nitrided SiO2 on the polar faces of 4H-SiC, O atom (bonded to 1 H at 1.03 Å and 1 Si at 1.58 Å with an angle of 126°; bonded to the added H; 1.5 Å into the amorphous SiO2 from the interface at the C face (000-1) of 4H-SiC) at interstitial H (charge -1; 0.7 Å into the amorphous SiO2 from the interface at the C face (000-1) of 4H-SiC) in a stack
functional: PBEsol ΔSCF on HSE06 geometries
remark: atoms' shifts narrowly missed their lab check; one small model of the interface; the H stays a proton, with its electrons on the stack's own atoms
O 1s core-electron binding energy shift (ΔCEBE), zeroed at the interior average of the amorphous SiO2 film without the defect: -1.93 eV
O 1s core-level shift in the initial-state approximation, relative to the average for atoms inside the amorphous SiO2 in the absence of the defect: -1.44 eV
O 1s final-state shift, referenced to the mean peak position in the interior of the pristine amorphous SiO2: -0.49 eV

bare amorphous InGaZnO4 substrate, Si atom (in C6H18N3Si; bonded to 3 N, and to O of the surface) of reacted SiH(NMe2)3 (split into C6H18N3Si (on O and Zn) and H (on Ga)), surface concentration Γ = 0.86 nm⁻²
functional: PBEsol ΔSCF on r2SCAN+rVV10 geometries
remark: not checked against measurements; one small patch, and a learned potential made the glass; other products may be lower
core-level Si 2p3/2 binding-energy shift (relative to Si bonded to H and 3 N in gaseous SiH(NMe2)3): 1.22 eV

a Ge dangling bond (backed by two O and one Ge) near the interface of GeO2 on Ge(001) (model 2), 1.2 Å into the amorphous GeO2 from interface 1
functional: DFT-HSE06
remark: one site in one model; shallow levels aren't counted
most stable defect charge state with the Fermi energy at the top of the germanium valence band: 1 e
stable charge q with the Fermi energy at the bottom of the Ge conduction band: -1 e

layered hexagonal (held flat) GaN with Ca on 12.5% of the cation sites and Ti on 12.5% of the cation sites, stress-free, one quasi-random Ga36Ca6Ti6N48 cell
functional: DFT-r2SCAN
remark: not checked against measurements
energy referenced to the wurtzite polymorph: 310.2 meV per formula unit

β-Si3N4(0001) with 6.0 NH2 and 6.0 NH per nm², reaction N-BCl2* + NH3 + NH3 → N-BCl(NH2)* + NH3·HCl (co-reactant's ligand exchange; following N-H* + BCl3 → N-BCl2* + HCl; the grafted B is bonded to one NH of the surface), 1.50 nm² cell
functional: ωB97M-V//r2SCAN+rVV10
remark: r2SCAN+rVV10 missed its lab check on barriers
activation energy from the adsorbed state: 0.58 eV
ΔE‡ measured from the infinitely separated reactants: -0.76 eV
energy barrier of the reverse surface reaction, from adsorbed products: 0.63 eV

rearranged amorphous SiO2 surface with free OH at an adsorbed HF coverage of 2.8 nm⁻², removal of one surface atom as H2O(g), simulation cell with a 1.45 nm² cross-section parallel to the surface
functional: rev-vdW-DF2//r2SCAN+rVV10
remark: not checked against measurements; a rebuilt layer, which a real surface needn't reach; an upper bound; one patch of a glass that a learned potential made
ΔE_removal at the most favorable site found, with any ligands drawn from the surface: 0.52 eV

antipolar orthorhombic Pbca ZrO2 with a gadolinium cation fraction of 6.25% and a compensating oxygen-vacancy concentration of 1.56% of O sites, coherent with the (001) plane of the polar phase at -3% biaxial strain, in its own most stable orientation, one SQS supercell (Zr30Gd2O63)
functional: r2SCAN+rVV10
remark: not checked against measurements
relative energy with respect to the ferroelectric Pca2_1 film: -80.6 meV per formula unit

freestanding ZrO2 membrane with (-111) faces and 3 cation layers, derived from the monoclinic P21/c polymorph, relaxed in-plane lattice parameters, as-cut surface areas, clean surfaces
functional: r2SCAN+rVV10
remark: not checked against measurements
average metal–oxygen bond distance for surface O bonded to 2 cations: 1.97 Å
mean Bader charge of 2-coordinate oxygen at the surface: -1.20 e
average metal–oxygen bond distance for surface O bonded to 3 cations: 2.13 Å
mean Bader charge of 3-coordinate oxygen at the surface: -1.33 e
average metal–oxygen bond distance for surface O bonded to 4 cations: 2.19 Å
mean Bader charge of 4-coordinate oxygen at the surface: -1.36 e

dissociative electron attachment to gas-phase RuO3F yielding F⁻ and RuO3
functional: ωB97M-V//ωB97X-D3(BJ)
remark: not checked against measurements
0 K thermochemical threshold energy: -0.48 eV

zinc-blende BP in F-43m, Ge on P's site, charge -1, no free-carrier scattering, 1e20 defects/cm³
functional: r2SCAN + T-matrix and Boltzmann transport
remark: this method missed its lab check on dopants that give free carriers
lattice thermal conductivity at 300 K with a boundary scattering length of 20 nm: 27.5 W/(m K)
lattice thermal conductivity at 300 K with a boundary scattering length of 100 nm: 61.5 W/(m K)
lattice thermal conductivity at 300 K with a boundary scattering length of 1000 nm: 109 W/(m K)

WSi2 in I4/mmm, no. 139, Cu diffusing by the vacancy mechanism, replacing silicon, with a silicon-site vacancy as its partner
functional: PBEsol on r2SCAN geometries
remark: not checked against measurements; activation energies built on it missed their lab check
in-plane migration barrier, (001) plane: 0.67 eV
upper bound on the 3D migration barrier: 1.84 eV
highest transition-state energy among the impurity hops, referenced to the ground-state impurity–vacancy complex: 0.67 eV

amorphous TiO2 with 4.1 OH per nm², H2 adsorbed on a full inhibitor layer of acetylacetone (enol) (bound by Hacac + OH* → C5H7O2* + H2O; 2.0 per nm²), 1.46 nm² cell
functional: transition-state theory on HSE06-D3(BJ)//r2SCAN+rVV10
remark: r2SCAN+rVV10 missed its lab check on layers' densities and losses; one patch of a glass that a learned potential made
Arrhenius desorption activation energy of the intact molecule at 250 °C: 0.06 eV
log10 of the rate constant for non-dissociative desorption in s⁻¹ at 150 °C: 12.6
log10 of the rate constant for non-dissociative desorption in s⁻¹ at 250 °C: 12.8
log10 of the rate constant for non-dissociative desorption in s⁻¹ at 350 °C: 12.8
log10 of the rate constant for non-dissociative desorption in s⁻¹ at 450 °C: 12.9

2-atom iridium nucleus on the surface of monolayer MoTe2, no chemical reaction with the support
functional: rev-vdW-DF2
remark: the same calculation in r2SCAN+rVV10 missed its lab check; rests on an intact structure that is metastable against reacting with the surface
energy of the heaped or upright form less the flat-lying form: 0.37 eV

H-covered Ge(001)-2×1, strained by +1.5% in its plane, reaction H* + H* → H2(g) (recombinative desorption; both atoms leave one Ge atom) with both atoms from the first of two neighbouring top atoms that aren't dimerised (GeH-H and GeH-H), cell cross-section 2.64 nm² parallel to the surface
functional: r2SCAN+rVV10
remark: not checked against measurements
ΔE_rxn (separated products): 0.93 eV
ΔE_rxn (adsorbed products, before desorption): 1.01 eV

GaNb4S8 in F-43m, r2SCAN structure
functional: PBEsol + Boltzmann transport with a constant mean free path
remark: the same calculation in r2SCAN missed its lab check
single-band carrier concentration at 295 K from the absolute value of the mean R_H: 0.665 ×10²² cm⁻³
Hall mobility per nm of mean free path at 295 K: 2.15 cm²/(V s)

zinc-blende CdS, Mo at an interstitial site (Mo_i), under the most favourable growth conditions for the dopant, Δμ_Mo = 0 eV relative to the elemental phase
functional: r2SCAN with HSE06 band edges
remark: a lower state may be missing; an unsure finite-size correction; not checked against measurements
defect formation energy ΔH_D,q (q = +4, E_F = E_V): -0.69 eV
defect formation energy ΔH_D,q (q = +3, E_F = E_V): -0.37 eV
defect formation energy with E_F halfway between the VBM and CBM: 2.79 eV